DFT results

Q: What does SevenNet-l3i5 (machine-learned potential) give for orthorhombic FeCoPdNi (Pmmm)?
A: The formation energy from the elements is 0.00 eV atom⁻¹.

Task: estimate the r2SCAN+D4 result for rhombohedral Bi3SbSe3Te3 (R3m).
Answer: formation energy from the elements -0.32 eV atom⁻¹

Task: estimate the PBEsol result for monoclinic MnFe2Ni3 (C2/m).
Answer: formation energy from the elements -0.01 eV atom⁻¹

Q: What does LDA give for Mo3ReS4Te4 (Pm) (remark: doubtful: it includes the strain energy of another functional's geometry)?
A: The formation energy from the elements is -0.55 eV atom⁻¹.

Q: What does PET-MAD-S 1.6 (machine-learned potential) give for orthorhombic GaAlAsSb (Pmm2)?
A: The formation energy from the elements is -0.35 eV atom⁻¹.

Task: estimate the PBE result for cubic Mo4InS8 (F-43m) (remark: doubtful: it includes the strain energy of another functional's geometry).
Answer: formation energy from the elements -0.78 eV atom⁻¹

Q: What does PET-OMat-S (machine-learned potential) give for tetragonal Fe4CoPd5 (P4/mmm)?
A: The formation energy from the elements is -0.04 eV atom⁻¹.

Task: estimate the PET-OMAD-S (machine-learned potential) result for orthorhombic Nb2WMoSi8 (Cmm2).
Answer: formation energy from the elements -0.54 eV atom⁻¹

Task: estimate the LDA result for tetragonal ordered InAs0.5Sb0.5 (P-4m2).
Answer: formation energy from the elements -0.14 eV atom⁻¹

Q: What does PBE give for orthorhombic PdRuOs4 (Cmme)?
A: The formation energy from the elements is 0.59 eV atom⁻¹.

Task: estimate the PBE+D4 result for Lu4Sb3P (Pm-3m).
Answer: formation energy from the elements -1.11 eV atom⁻¹

Task: estimate the PBE+U result for orthorhombic GdOs2B2 (Fddd).
Answer: formation energy from the elements -0.43 eV atom⁻¹